Calculated properties

1. BeCN2 (I-4m2): diffusion Monte Carlo on cohesion (with LDA's fixed nodes, against r²SCAN) cohesive energy correction ΔE_coh from diffusion quantum Monte Carlo -0.13 eV/atom
2. Zr₂BaF₁₀ (C2/c): diffusion Monte Carlo on cohesion (with LDA's fixed nodes, against r²SCAN) cohesive energy correction ΔE_coh from diffusion quantum Monte Carlo 0.08 eV/atom
3. ScPS₄ (C2/m): diffusion Monte Carlo on cohesion (with LDA's fixed nodes, against r²SCAN+rVV10) cohesive energy correction ΔE_coh from diffusion quantum Monte Carlo -0.21 eV/atom
4. chalcopyrite MgSiAs₂: diffusion Monte Carlo on cohesion (with LDA's fixed nodes, against r²SCAN) cohesive energy correction ΔE_coh from diffusion quantum Monte Carlo -0.05 eV/atom
5. suolunite (Ca₂Si₂O₅(OH)₂·H₂O): diffusion Monte Carlo on cohesion (with LDA's fixed nodes, against r²SCAN) cohesive energy correction ΔE_coh from diffusion quantum Monte Carlo -0.03 eV/atom
6. Ba₂AsI (R3̄m): diffusion Monte Carlo on cohesion (with LDA's fixed nodes, against r²SCAN) cohesive energy correction ΔE_coh from diffusion quantum Monte Carlo 0.00 eV/atom
7. MgScCF (P6₃mc): diffusion Monte Carlo on cohesion (with LDA's fixed nodes, against r²SCAN) cohesive energy correction ΔE_coh from diffusion quantum Monte Carlo -0.15 eV/atom
8. Cs6Ba2CaI12 (R-3): diffusion Monte Carlo on cohesion (with LDA's fixed nodes, against r²SCAN) cohesive energy correction ΔE_coh from diffusion quantum Monte Carlo 0.13 eV/atom
9. SiF4 (I-43m): diffusion Monte Carlo on cohesion (with LDA's fixed nodes, against r²SCAN) cohesive energy correction ΔE_coh from diffusion quantum Monte Carlo 0.07 eV/atom
10. Be₅CaP₄ (P2/m): diffusion Monte Carlo on cohesion (with LDA's fixed nodes, against r²SCAN) cohesive energy correction ΔE_coh from diffusion quantum Monte Carlo -0.32 eV/atom
11. ZrYO₂N (P6₃cm): diffusion Monte Carlo on cohesion (with LDA's fixed nodes, against r²SCAN) cohesive energy correction ΔE_coh from diffusion quantum Monte Carlo 0.11 eV/atom
12. zinc-blende BP (F-43m): diffusion Monte Carlo on cohesion (with LDA's fixed nodes, against r²SCAN+rVV10) cohesive energy correction ΔE_coh from diffusion quantum Monte Carlo -0.25 eV/atom
13. SiTe₄ (P4̄): diffusion Monte Carlo on cohesion (with LDA's fixed nodes, against r²SCAN) cohesive energy correction ΔE_coh from diffusion quantum Monte Carlo 0.07 eV/atom
14. AlSi₃C₃N (P3m1): diffusion Monte Carlo on cohesion (with LDA's fixed nodes, against r²SCAN) cohesive energy correction ΔE_coh from diffusion quantum Monte Carlo 0.07 eV/atom
15. chalcopyrite BeSiAs₂: diffusion Monte Carlo on cohesion (with LDA's fixed nodes, against r²SCAN) cohesive energy correction ΔE_coh from diffusion quantum Monte Carlo -0.09 eV/atom
16. Be₁₃C₅N₂ (P3̄m1): diffusion Monte Carlo on cohesion (with LDA's fixed nodes, against r²SCAN) cohesive energy correction ΔE_coh from diffusion quantum Monte Carlo -0.27 eV/atom
17. As₄S₅ (P2₁/m): diffusion Monte Carlo on cohesion (with LDA's fixed nodes, against r²SCAN+rVV10) cohesive energy correction ΔE_coh from diffusion quantum Monte Carlo -0.21 eV/atom
18. SiNF (Pca21): diffusion Monte Carlo on cohesion (with LDA's fixed nodes, against r²SCAN) cohesive energy correction ΔE_coh from diffusion quantum Monte Carlo 0.06 eV/atom
19. BeF₂ (I4̄2d): diffusion Monte Carlo on cohesion (with LDA's fixed nodes, against r²SCAN) cohesive energy correction ΔE_coh from diffusion quantum Monte Carlo -0.08 eV/atom
20. B3 AlP: diffusion Monte Carlo on cohesion (with LDA's fixed nodes, against r²SCAN) cohesive energy correction ΔE_coh from diffusion quantum Monte Carlo -0.03 eV/atom
21. ordered MgTe₀.₈S₀.₂ (I4̄m2): diffusion Monte Carlo on cohesion (with LDA's fixed nodes, against r²SCAN+rVV10) cohesive energy correction ΔE_coh from diffusion quantum Monte Carlo -0.08 eV/atom
22. Br₂O₅ (P2₁/c): diffusion Monte Carlo on cohesion (with LDA's fixed nodes, against r²SCAN+rVV10) cohesive energy correction ΔE_coh from diffusion quantum Monte Carlo -0.33 eV/atom
23. Ca₃AsN (Pm3̄m): diffusion Monte Carlo on cohesion (with LDA's fixed nodes, against r²SCAN+rVV10) cohesive energy correction ΔE_coh from diffusion quantum Monte Carlo -0.33 eV/atom
24. calcium ferrite-type Al₂CaO₄ (Pnma): diffusion Monte Carlo on cohesion (with LDA's fixed nodes, against r²SCAN) cohesive energy correction ΔE_coh from diffusion quantum Monte Carlo -0.04 eV/atom
25. Ca₂NF (R3̄m): diffusion Monte Carlo on cohesion (with LDA's fixed nodes, against r²SCAN) cohesive energy correction ΔE_coh from diffusion quantum Monte Carlo -0.20 eV/atom
26. Cs₄OI₂ (I4/mmm): diffusion Monte Carlo on cohesion (with LDA's fixed nodes, against r²SCAN) cohesive energy correction ΔE_coh from diffusion quantum Monte Carlo 0.06 eV/atom
27. Be₂Sc₂C₂S (P6₃/mmc): diffusion Monte Carlo on cohesion (with LDA's fixed nodes, against r²SCAN) cohesive energy correction ΔE_coh from diffusion quantum Monte Carlo -0.20 eV/atom
28. Si₂B₁₁P (Cm): diffusion Monte Carlo on cohesion (with LDA's fixed nodes, against r²SCAN) cohesive energy correction ΔE_coh from diffusion quantum Monte Carlo -0.13 eV/atom
29. Mg₃TeO₆ (R3̄): diffusion Monte Carlo on cohesion (with LDA's fixed nodes, against r²SCAN) cohesive energy correction ΔE_coh from diffusion quantum Monte Carlo -0.19 eV/atom
30. CaI₂ (P4₂/mnm): diffusion Monte Carlo on cohesion (with LDA's fixed nodes, against r²SCAN) cohesive energy correction ΔE_coh from diffusion quantum Monte Carlo 0.03 eV/atom
31. Al₂Cs₂₆P₆Te₇ (P3̄): diffusion Monte Carlo on cohesion (with LDA's fixed nodes, against r²SCAN) cohesive energy correction ΔE_coh from diffusion quantum Monte Carlo 0.08 eV/atom
32. N₂H₈KSiF₇ (P2₁2₁2₁): diffusion Monte Carlo on cohesion (with LDA's fixed nodes, against r²SCAN) cohesive energy correction ΔE_coh from diffusion quantum Monte Carlo 0.02 eV/atom